First-principles data

| crystal | symmetry | theory | result |
|---|---|---|---|
| La6ZnBi2 | No. 189 | r2SCAN+rVV10 | avg. Bader vol. (La) 30.4 Å^3; avg. Bader vol. (Zn) 31.5 Å^3; avg. Bader vol. (Bi) 44.0 Å^3 |
| FeAmI6 | No. 12 | r2SCAN+U+rVV10 | site-projected magnetic moment of Fe -3.69 Bohr magnetons; site-projected magnetic moment of Am 5.86 Bohr magnetons |